{"compound": "amorphous InGaZnO4 of low density (5.24 g/cm³)", "system": "In atom (with a share of the trapped electrons; neighbours O at 2.06, 2.14 and 2.17 Å; nearest metal In at 2.84 Å; 1.57 Å from the defect) at an O vacancy holding one H (charge -1; as H on metal; the missing O was bonded to 2 In and 1 Zn; nearest metals In at 1.6 Å, In at 1.8 Å, Zn at 2.2 Å, Zn at 2.6 Å and In at 3.4 Å)", "method": "LAK on r²SCAN geometries", "remark": "such values missed their lab check, which had only other elements; a learned potential made the glass; metals trap two of the electrons, and in HSE06 such forms are almost never as stable as charge +1", "¹¹⁵In quadrupolar coupling constant C_Q [MHz]": 299, "quadrupole asymmetry parameter η": 0.30}